Simulation summary

amorphous InGaZnO4, O atom (bonded to 1 In, 1 Ga and 2 Zn; 3.84 Å from the defect) at an O vacancy (charge 0; the missing O was bonded to 2 Ga and 1 Zn; nearest metals In at 2.1 Å, Zn at 2.1 Å, Ga at 2.2 Å, Ga at 2.9 Å and In at 3.2 Å) / LAK on r2SCAN geometries (remark: such values missed their lab check; a learned potential made the glass) / ¹⁷O quadrupolar coupling constant C_Q: 1.31 MHz
amorphous Ga-Zn oxide (Ga:Zn = 1:5), O atom (bonded to 1 Ga and 2 Zn; 2.70 Å from the defect) at interstitial H (charge -1; as H on metal; nearest metals Zn at 1.7 Å, Zn at 2.0 Å, Zn at 2.2 Å, Zn at 3.0 Å and Ga at 3.2 Å) / r2SCAN (remark: such values missed their lab check; a learned potential made the glass; usually not the lowest form at this charge) / ¹⁷O quadrupolar coupling constant C_Q: 4.84 MHz / electric field gradient asymmetry parameter: 0.50
amorphous Ga2O3, O atom (bonded to 3 Ga at 1.83 to 1.89 Å), defect-free, melt-quenched sample 2 / LAK on r2SCAN geometries (remark: such values missed their lab check; a learned potential made the glass) / ¹⁷O quadrupolar coupling constant C_Q: 5.49 MHz
non-crystalline In–Ga–Zn oxide with [In]:[Ga]:[Zn] = 2:2:1, O atom (bonded to 3 In and 1 Zn at 2.09 to 2.15 Å), defect-free, melt-quenched sample 2 / r2SCAN with semicore states (remark: such values missed their lab check; a learned potential made the glass) / ¹⁷O quadrupolar coupling constant C_Q: -1.89 MHz
amorphous In-Zn mixed oxide with a molar In-to-Zn ratio of 5:1, O atom (bonded to 4 In; 3.35 Å from the defect) (the lower in coupling of 2 such) at an O vacancy holding one H (charge -1; as H on metal; the missing O was bonded to 3 In; nearest metals In at 1.9 Å, In at 2.0 Å, In at 2.4 Å, In at 2.7 Å and Zn at 4.0 Å) / r2SCAN (remark: such values missed their lab check; a learned potential made the glass; the structure isn't a minimum in HSE06; it may ionize in a larger cell; metals trap two of the electrons, and in HSE06 such forms are almost never as stable as charge +1) / ¹⁷O quadrupolar coupling constant C_Q: 1.31 MHz / electric field gradient asymmetry parameter: 0.45
amorphous In-Ga mixed oxide with a molar In-to-Ga ratio of 3:1, O atom (bonded to 4 In; 3.97 Å from the defect) at interstitial H (charge -1; as a hydroxyl; nearest metals Ga at 2.5 Å, In at 2.6 Å, In at 2.9 Å, Ga at 3.0 Å and In at 3.1 Å) / r2SCAN (remark: such values missed their lab check; a learned potential made the glass; metals trap two of the electrons, and in HSE06 such forms are almost never as stable as charge +1) / ¹⁷O quadrupolar coupling constant C_Q: 1.84 MHz / electric field gradient asymmetry parameter: 0.32
non-crystalline In–Ga–Zn oxide with [In]:[Ga]:[Zn] = 2:1:2, O atom (bonded to 2 In and 1 Ga; 3.33 Å from the defect) at an O vacancy (charge +2; the missing O was bonded to 3 In; nearest metals In at 2.5 Å, In at 2.5 Å, In at 2.5 Å, In at 3.3 Å and Zn at 3.4 Å) / HSE06 on r2SCAN geometries (remark: such values missed their lab check; a learned potential made the glass; includes a lasting rearrangement of the glass) / ¹⁷O quadrupolar coupling constant C_Q: 2.99 MHz
amorphous Ga-Zn mixed oxide with a molar Ga-to-Zn ratio of 1:1, O atom (bonded to 4 Zn; 3.02 Å from the defect) at interstitial H (charge +1; as a hydroxyl; nearest metals Zn at 2.4 Å, Zn at 2.4 Å, Zn at 2.5 Å, Ga at 2.6 Å and Ga at 2.7 Å) / r2SCAN (remark: such values missed their lab check; a learned potential made the glass; includes a lasting rearrangement of the glass) / ¹⁷O quadrupolar coupling constant C_Q: -0.93 MHz / electric field gradient asymmetry parameter: 0.79
non-crystalline In–Ga–Zn oxide with [In]:[Ga]:[Zn] = 1:1:4, O atom (bonded to 1 In, 1 Ga and 2 Zn; 2.83 Å from the defect) at interstitial H (charge +1; as a hydroxyl; nearest metals Zn at 2.5 Å, Zn at 2.5 Å, In at 2.6 Å, Zn at 2.7 Å and In at 2.7 Å) / r2SCAN (remark: such values missed their lab check; a learned potential made the glass; includes a lasting rearrangement of the glass) / ¹⁷O quadrupolar coupling constant C_Q: 2.69 MHz / electric field gradient asymmetry parameter: 0.28
non-crystalline In–Ga–Zn oxide with [In]:[Ga]:[Zn] = 4:2:3, O atom (bonded to 1 Ga and 3 Zn at 1.90 to 2.14 Å), defect-free, melt-quenched sample 1 / r2SCAN with semicore states (remark: such values missed their lab check; a learned potential made the glass) / ¹⁷O quadrupolar coupling constant C_Q: 3.60 MHz
non-crystalline In–Ga–Zn oxide with [In]:[Ga]:[Zn] = 1:2:1, O atom (bonded to 2 Ga and 1 Zn; 3.57 Å from the defect) at interstitial H (charge -1; as a hydroxyl; nearest metals Ga at 2.3 Å, In at 2.5 Å, Ga at 2.6 Å, In at 2.8 Å and Ga at 2.9 Å) / LAK on r2SCAN geometries (remark: such values missed their lab check; a learned potential made the glass; it may ionize in a larger cell; metals trap two of the electrons, and in HSE06 such forms are almost never as stable as charge +1; includes a lasting rearrangement of the glass) / ¹⁷O quadrupolar coupling constant C_Q: 4.94 MHz
non-crystalline In–Ga–Zn oxide with [In]:[Ga]:[Zn] = 2:1:1, O atom (bonded to 2 Ga and 1 Zn at 1.89 to 1.93 Å), defect-free, melt-quenched sample 6 / HSE06 on r2SCAN geometries (remark: such values missed their lab check; a learned potential made the glass) / ¹⁷O quadrupolar coupling constant C_Q: 5.04 MHz